## an extra Co atom in amorphous Ge2As3Se5, charge 0, mean over cells' lowest sites
r²SCAN results
remark: this method missed its lab check; a learned potential made the glass; the guest binds to a flaw of the glass in some cells
distance from Co to its nearest atom: 2.30 Å